Q: What does LC-ωPBE-D3(BJ)/SMD//B3LYP-D4 give for the Si(OSiH3)(SiH3)2-H cluster (model of silicon's native oxide) with its Si-H bond oxidized by H2O2 and HCl in aqueous solution (1 mol dm⁻³ preassociated etchant, 3 further water molecules treated explicitly, oxidation in more than one elementary step) (remark: this method missed its lab check; the change with temperature is unreliable)?
A: The log10 of the per-bond transition state theory rate in s⁻¹ at 80 °C with 1 M preformed etchant complex is -7.6.

Q: What does r2SCAN-D4/SMD//B3LYP-D4 give for acid hydrolysis of the Si-O bond in the Si(OH)3-OSi(CH3)3 cluster model of a silylated oxide or low-k film by H3O⁺ in aqueous solution (1 M etchant, 3 more waters treated explicitly, associative channel) (remark: this method missed its lab check; the change with temperature is unreliable; probably too high, as the hydronium must stay beside the bond)?
A: The base-10 logarithm of the per-bond Eyring rate in s⁻¹ at 80 °C and an etchant concentration of 1 mol L⁻¹ is -1.5 and the base-10 logarithm of the per-bond Eyring rate in s⁻¹ at 160 °C and an etchant concentration of 1 mol L⁻¹ is -0.9.

Q: What does ωB97M-V/C-PCM//B3LYP-D4 give for the aqueous cleavage of the Ga-As bond of Ga(OH)2(H2O)-AsH2 (a cluster model of GaAs) by OH⁻ (no further explicit waters, etchant at 1 mol/L, hydrolysis) (remark: this method missed its lab check; the change with temperature is unreliable; the metal has fewer neighbors than in many solids, so may react far more easily than its film; the metal may hold too few waters; with so few waters the barrier may be far off; ωB97M-V's barriers on metals are below measured ones)?
A: The base-10 logarithm of the per-bond Eyring rate in s⁻¹ at 80 °C and an etchant concentration of 1 mol L⁻¹ is -0.8.

Q: What does ωB97M-V/SMD//B3LYP-D4 give for the aqueous oxidation of the Si-Si bond of Si(OSiH3)(SiH3)(OH)-SiH3 (a cluster model of silicon with oxygen) by peracetic acid (3 further explicit waters, etchant at 1 mol/L, multistep oxidation) (remark: this method missed its lab check; the change with temperature is unreliable)?
A: The base-10 logarithm of the per-bond Eyring rate in s⁻¹ at 80 °C and an etchant concentration of 1 mol L⁻¹ is -0.6.

Q: What does ωB97M-V/C-PCM//B3LYP-D4 give for the Si–O bond-breaking reaction of water with Si(OSiH3)3-OH (a cluster mimicking SiO2) promoted by H2PO4⁻(aq) (1 M etchant, 3 more waters treated explicitly, associative channel) (remark: this method missed its lab check; the change with temperature is unreliable)?
A: The base-10 logarithm of the per-bond Eyring rate in s⁻¹ at 80 °C and an etchant concentration of 1 mol L⁻¹ is 3.3 and the base-10 logarithm of the per-bond Eyring rate in s⁻¹ at 160 °C and an etchant concentration of 1 mol L⁻¹ is 3.0.

Task: estimate the LC-ωPBE-D3(BJ)/SMD//B3LYP-D4 result for the aqueous cleavage of the Ge-O bond of Ge(OH)3-OGe(OH)3 (a cluster model of GeO2) by F⁻ (4 further explicit waters, etchant at 1 mol/L, associative path) (remark: this method missed its lab check; the change with temperature is unreliable).
Answer: base-10 logarithm of the per-bond Eyring rate in s⁻¹ at 80 °C and an etchant concentration of 1 mol L⁻¹ 2.9

Task: estimate the ωB97M-V/SMD//B3LYP-D4 result for the aqueous cleavage of the Si-O bond of Si(OH)3-OAl(OH)3⁻ (a cluster model of a silicate of Al) by water (helped by H3PO4) (1 M etchant, 3 more waters treated explicitly, associative channel) (remark: this method missed its lab check; the metal has fewer neighbors than in many solids, so may react far more easily than its film; the metal may hold too few waters; forms with a further bridge, which can be much lower, were left out).
Answer: base-10 logarithm of the per-bond Eyring rate in s⁻¹ at 25 °C and an etchant concentration of 1 mol L⁻¹ 0.0

Task: estimate the r2SCAN-D4/SMD//B3LYP-D4 result for the NH3-assisted hydrolysis of the Si–H bond in SiF3-H in aqueous solution (1 M etchant, 3 more waters treated explicitly, associative channel) (remark: this method missed its lab check; the change with temperature is unreliable).
Answer: base-10 logarithm of the per-bond Eyring rate in s⁻¹ at 80 °C and an etchant concentration of 1 mol L⁻¹ 2.2